First-principles data

Crystal	Symmetry	Case	Functional	Result
In3GaTeSeS2	Pm	2:2 superlattice	PBEsol	volumetric mass density 5.662 g cm⁻³; ⟨dNN⟩ 2.532 Å; a-axis lattice constant 4.618 Å; b-axis length 4.045 Å; lattice constant c 21.51 Å; ∠(a, c) of the conventional cell 90.34 °
cubic CaGeO3 perovskite	-	-	AM05	directionally averaged hole effective mass (harmonic mean) 0.901 m_e